First-principles data

Compound & Space group & Case & Theory & Calculated band gap [eV] \\
\hline
InTi$_{4}$As$_{3}$ & No. 194 & +3% biaxial strain in the (11-20) plane, other dimensions held & PBEsol & 0.0 \\